DFT results

At the r2SCAN+D4 level, SmCrO3 (space group Pnma) shows a longitudinal speed of sound of 6.78 km/s, a transverse speed of sound of 3.71 km/s and a Debye temperature of 549 K. At the BLYP level, CsCl-type HfRh shows a longitudinal speed of sound of 3.89 km/s, a transverse speed of sound of 1.36 km/s and a Debye temperature of 172 K. In experiments on HfRh (phase not stated), the Debye temperature is 270 K (calorimetric, annealed 3 h at 1600 °C, low-temperature specific heat). According to r2SCAN+rVV10, chalcopyrite cadmium germanium arsenide has a longitudinal speed of sound of 4.34 km/s, a transverse speed of sound of 2.35 km/s and a Debye temperature of 265 K. In the lab, CdGeAs2 (I-42d) shows a longitudinal speed of sound of 3.78 km/s and a Debye temperature of 253 K (single crystal). According to rVV10, 3C-gallium phosphide has a longitudinal speed of sound of 5.98 km/s, a transverse speed of sound of 3.56 km/s and a Debye temperature of 421 K. In experiments on it, the longitudinal speed of sound is 6.32 km/s (298 K), the transverse speed of sound is 3.75 km/s and the Debye temperature is 445 K (zincblende). According to BLYP, L12 Cu3Au (space group Pm-3m) has a longitudinal speed of sound of 3.69 km/s, a transverse speed of sound of 1.62 km/s and a Debye temperature of 222 K. As measured, it has a Debye temperature of 284 K. At the optB88-vdW level, wurtzite zinc oxide shows a longitudinal speed of sound of 5.85 km/s, a transverse speed of sound of 2.71 km/s and a Debye temperature of 395 K. Experimentally, it has a longitudinal speed of sound of 6.4 km/s (300 K), a transverse speed of sound of 2945 m/s (wurtzite) and a Debye temperature of 416 K (wurtzite, extrapolated to 0 K). According to rev-vdW-DF2, cubic potassium tantalate (KTaO₃) (space group Pm-3m) has a longitudinal speed of sound of 7.28 km/s, a transverse speed of sound of 4.29 km/s and a Debye temperature of 599 K. When KTaO3 (Pm-3m) is measured, the Debye temperature is 594 K (cubic perovskite, from elastic constants). According to LDA, cubic sodium bromate (NaBrO₃) (space group P2₁3) has a longitudinal speed of sound of 4.43 km/s, a transverse speed of sound of 2.50 km/s and a Debye temperature of 346 K. Experimentally, NaBrO3 (P213) has a longitudinal speed of sound of 3.954 km/s (cubic, single crystal, 298 K, Hill average of single-crystal constants, adiabatic, ultrasonic pulse), a transverse speed of sound of 2.236 km/s (cubic, single crystal, 300 K, Hill average of single-crystal constants, adiabatic, ultrasonic pulse) and a Debye temperature of 247 K.